First-principles data

When β-Sn [I41/amd] is calculated with r2SCAN meta-GGA, the density is 7.15 g/cm³, the energy above competing phases is 126 meV/atom, the cohesive energy is 3.13 eV/atom and the states at Fermi level is 0.44 per eV per atom. When it is measured, the density is 7.3 g/cm³ (white tin, 293 K) and the cohesive energy is 303 kJ/mol (atomisation enthalpy). We ran HSE06 hybrid DFT on Cr5O12 [Pbcn] and found that its net magnetic moment is 0.00 μB/atom. We ran r2SCAN meta-GGA on FeB-type TiSi [Pnma, No. 62] and found that its formation energy is -0.79 eV/atom. Experiment gives TiSi (Pnma) a formation enthalpy of -0.85 eV/atom (orthorhombic). When the (001) Sb₃Se₄ surface [C2/m, No. 12] is calculated with r2SCAN+rVV10, the surface energy is 0.14 J/m2. We ran r2SCAN meta-GGA on α-MgCl₂ and found that its net magnetic moment is 0.00 μB/atom. We ran vdW-DF3-opt2 on Sb₂OSe₂ [C2/m, No. 12] and found that its density is 5.83 g/cm³ and its energy above competing phases is 13 meV/atom. We ran r2SCAN meta-GGA on CoPd₇ [I4/mmm, No. 139] and found that its density is 11.43 g/cm³, its energy above competing phases is 11 meV/atom, its cohesive energy is 4.19 eV/atom and its states at Fermi level is 1.01 per eV per atom. We ran r2SCAN meta-GGA on the (111) Ca₆ZrO₈ surface [Fm3̄m, No. 225] and found that its surface energy is 1.58 J/m2.